Computed values

| compound | symmetry | system | method | remark | E_surf [J/m2] |
|---|---|---|---|---|---|
| monoclinic NaZnSnSb(100) surface | P2₁, No. 4 | - | DFT-r2SCAN | - | 0.38 |
| rhombohedral GaAl₄(0001) surface | R3̄m, No. 166 | - | DFT-r2SCAN | - | 0.65 |
| orthorhombic BaHfTe₃(101) surface | Pnma, No. 62 | - | DFT-r2SCAN | - | 0.32 |
| tetragonal Zn₂SnSiN₄(102) surface | I4̄, No. 82 | - | DFT-r2SCAN | may be polar | 2.04 |
| trigonal CaNiCo₂O₆(112̄2) surface | P3̄1m, No. 162 | NSP calculation | r²SCAN+rVV10 | - | 1.45 |
| tetragonal Cu₂Be₉SnTe₁₂(103) surface | P4̄2m, No. 111 | - | DFT-r2SCAN | - | 0.79 |
| FeSn2SbO8 | P2 | (021) surface | r²SCAN+U | - | 1.49 |
| trigonal Sn₃SbTe₂(0001) surface | P3̄m1, No. 164 | - | r²SCAN+rVV10 | - | 0.41 |
| monoclinic MnFeSi₂(100) surface | P2₁, No. 4 | - | DFT-r2SCAN | - | 1.78 |
| Zn4SbTe2I | I-42m | (110) surface | DFT-r2SCAN | - | 0.30 |
| tetragonal LiAlS₂(112) surface | P4̄m2, No. 115 | - | DFT-r2SCAN | - | 0.66 |
| Sb2TeSe2 | Pnma | (010) surface | r²SCAN+rVV10 | - | 0.18 |
| monoclinic Cu₂B₂SeS₃(111̄) surface | C2, No. 5 | different surface termination | DFT-r2SCAN | - | 0.35 |
| orthorhombic MgAlSiAs₃(100) surface | C222₁, No. 20 | - | DFT-r2SCAN | - | 0.91 |
| trigonal In₄C₆Te₅(0001) surface | P3̄m1, No. 164 | - | r²SCAN+rVV10 | - | 0.13 |
| YPO4 | P21/c | (031) surface | DFT-r2SCAN | - | 0.81 |
| orthorhombic LiIn₄P₃TeS(001) surface | Imm2, No. 44 | - | r²SCAN+rVV10 | may be polar | 0.75 |
| orthorhombic NdCrBeB₃(221) surface | Cmmm, No. 65 | - | DFT-r2SCAN | - | 2.05 |
| rhombohedral Cs₆HgTl₆Ge₆(0001) surface | R3̄, No. 148 | - | DFT-PBEsol | perhaps lowered by a distortion | 0.18 |
| orthorhombic TaNiRuB₂(112) surface | Imm2, No. 44 | NSP calculation | DFT-r2SCAN | - | 2.54 |
| tetragonal SrBeI₄(110) surface | I4₁/amd, No. 141 | - | r²SCAN+rVV10 | - | 0.21 |
| CdBe4Te5 | P-4m2 | (102) surface | r²SCAN+rVV10 | may be polar | 0.58 |
| GaGeCN | R3m | (11-20) surface | DFT-r2SCAN | - | 2.35 |
| InGaAl2Sb4 | I-4 | (110) surface | r²SCAN+rVV10 | - | 0.68 |